First-principles data

ordered Ge0.6875Si0.3125 (space group P3m1, #156); vdW-DF-cx (remark: doubtful: it includes the strain energy of another functional's geometry); formation enthalpy 0.03 eV per atom